First-principles data

Calculations on Sr3CaPd2Ni2As8 in Cm with MACE-MPA-0 (machine-learned potential) yield a transverse acoustic velocity vT in polycrystalline form of 2.035 km s⁻¹ and a θD^el of 246.2 K.